Simulation summary

amorphous In-Ga oxide (In:Ga = 1:5), nearest metal to an H on metal at interstitial H (charge -1) by DFT-r2SCAN (remark: such values missed their lab check; a learned potential made the glass; some sites include a lasting rearrangement of the glass; most sites probably have a lower form) => size of the quadrupole coupling C_Q of ⁷¹Ga (mean over the 4 sites where it's bonded to 5 O and 1 H) 16.3 MHz
self-trapped holes (a peroxide at charge +2) in amorphous InGaZnO4 of low density (5.53 g/cm³) by DFT-HSE06 (remark: a learned potential made the glass; not checked against measurements, and a related check on crystals missed) => standard deviation over sites at the top of the valence band of the transition level (+2/0) 0.23 eV, standard deviation over sites at the top of the valence band of the transition level above valence band (+2/0) 0.22 eV
tetragonal strontium titanate in I4/mcm, Co-on-Ti substitution (CoTi), net spin 4 μB at charge -1 and 3 μB at charge -2 by HISS (remark: depends on the cell's size; may include a distortion of the host itself; such values missed their lab check) => relaxation energy (charge -1, from the geometry of charge -2) 1.03 eV, Huang Rhys factor (charge -1, from the geometry of charge -2) 23, effective phonon energy (charge -1, along the -1/-2 configuration coordinate) 37 meV, relaxation energy (charge -2, from the geometry of charge -1) 1.10 eV, Huang Rhys factor (charge -2, from the geometry of charge -1) 23, effective phonon energy (charge -2, along the -1/-2 configuration coordinate) 40 meV
gas-phase ligand-exchange reaction TaH(CH3)2Cl2 + BH3 → TaH2(CH3)Cl2 + BH2CH3 by transition-state theory with Eckart tunneling on r2SCAN-D4//ωB97X-D3(BJ) (remark: not checked against measurements; in ωB97M-V at 300 °C it's limited by collisions, so only an upper bound; overstated, as the saddle lies below the reactants; the pair may be trapped as a complex) => log10 of the rate constant in cm³ molecule⁻¹ s⁻¹ (100 °C, high-pressure limit) -9.2, log10 of the rate constant in cm³ molecule⁻¹ s⁻¹ (200 °C, high-pressure limit) -9.2, log10 of the rate constant in cm³ molecule⁻¹ s⁻¹ (300 °C, high-pressure limit) -9.1, log10 of the rate constant in cm³ molecule⁻¹ s⁻¹ (400 °C, high-pressure limit) -9.1
amorphous Ga-Zn oxide (Ga:Zn = 5:1), Zn atom (neighbours O at 1.93, 1.97, 2.03 and 2.05 Å; nearest metal Ga at 3.04 Å), defect-free, quenched sample 4 by DFT-r2SCAN (remark: not checked against measurements; a learned potential made the glass) => initial-state Zn 1s binding-energy shift (relative to its element's mean in the defect-free film) -0.33 eV
RhSi in Pnma, Zr on Rh's site, rich limits set by the pure elements or spontaneous vacancies, ignoring other compounds by optB86b-vdW on r2SCAN geometries (remark: not checked against measurements; may not be converged with the cell's size) => solution energy (Rh-rich, Zr from bulk Zr) 1.50 eV, solution energy (Si-rich, Zr from bulk Zr) -0.07 eV
In-Ga-Zn oxide (amorphous, 1:1:4 metal atomic ratio), O atom (bonded to 4 Zn; 2.49 Å from the defect) at an O vacancy with one H 2.1 Å away (charge -1; as H on metal; the missing O was bonded to 1 Ga and 2 Zn; the metals nearest to the vacant site are Ga at 1.5 Å, Zn at 1.6 Å, Zn at 1.9 Å, Ga at 3.3 Å and Zn at 3.4 Å) by DFT-r2SCAN (remark: not checked against measurements; a learned potential made the glass; it may ionize in a larger cell; metals trap two of the electrons, and in HSE06 such forms are almost never as stable as charge +1; without the cell's charged background, about 0.2 eV higher per unit of positive charge; with the core hole its sign may differ) => initial-state O 1s binding-energy shift (relative to its element's mean in the defect-free film) -0.52 eV, initial-state O 1s binding-energy shift (relative to the same atom without the defect) -0.16 eV
interstitial oxygen near the interface between amorphous HfO2 and monolayer MoS2, 0.1 Å into the monolayer MoS2 from interface 2, bonded to 3 Hf at charge +2, bonded to 3 Hf at charge -2 by TASK (remark: one site in one model; one charge is only metastable; includes a wider rearrangement of the stack; the defect moves or rebonds away from this site; the same calculation in HSE06 missed its lab check) => transition level above valence band of monolayer MoS2 (+1/0) -0.18 eV
m-hafnium oxide, Al-on-Hf substitution next to an Al-on-Hf substitution (AlHf–AlHf), net spin 1 μB at charge +1 and 0 μB at charge 0 by HISS (remark: the same atoms are lower as another defect; this method missed its lab check) => transition level above valence band (+1/0) 1.39 eV, transition level below conduction band (+1/0) 5.18 eV
splitting of adsorbed SiH4 into adsorbed SiH3 and one hydrogen adatom on Si-terminated Mo3Si(110) with silicon predeposited at an areal density of 17.7 atoms/nm², 1.35 nm² cell by RPBE//rev-vdW-DF2 (remark: the saddle has no imaginary mode on a rigid slab; the search may have missed a lower arrangement of the layer; the reactant is unbound in this method, so this means little) => activation barrier from the adsorbed reactant 0.87 eV
Al2O3 on GaN(0001), O atom (bonded to 3 Al at 1.75 to 1.92 Å; 2.6 Å from the defect's centre; 2.8 Å into the amorphous Al2O3 from the interface at the Ga face (0001) of GaN) at an O vacancy with added 2 F (charge 0; 0.7 Å into the amorphous Al2O3 from the interface at the Ga face (0001) of GaN) in a stack by r2SCAN ΔSCF on HSE06 geometries (remark: atoms' shifts narrowly missed their lab check; one small model of the interface; the glass has partly ordered) => core-level O 1s binding-energy shift (relative to the same atom without the defect) -0.44 eV
gaseous Ni(PMe3), name: (trimethylphosphine)nickel by binary-encounter-Bethe (BEB) theory on Hartree-Fock orbitals with an ωB97M-V threshold (remark: not checked against measurements; its ionization threshold is unsure; a ground state's spin is unsure) => peak total electron-impact ionization cross section 17.2 Å²